[r2SCAN meta-GGA] HfNb5Pd2 in Immm, -1% biaxial strain in the (100) plane: first-shell Pd bond distance (max.) = 3.069 Å, strain along the (100) plane normal = 1.642 %